First-principles data

crystal & space group & theory & computed Eg^dir [eV] & bandgap calculated with spin–orbit coupling (SOC) [eV] \\
\hline
SrCaTi2Ge2O10 & P21 & HSE & 4.65 & 4.52 \\